With HSE06 (relaxed in HSE06), we obtain for O interstitial in low-density amorphous InGaZnO4 (4.75 g/cm³) (remark: a learned potential made the glass; not checked against measurements, and a related check on crystals missed) a spread (standard deviation) of the effective U across sites of 0.30 eV.